compound & symmetry & theory & result \\
\hline
Gd2Ni2O5 & P4/mmm & r2SCAN & ρ 8.40 g/cm^3; energy relative to competing phases 222 meV per atom; cohesive energy Ec 5.87 eV/atom \\
Ba3SnN & P63/mmc & HSE06 & ρ 5.20 g/cm^3; energy relative to competing phases 38 meV per atom \\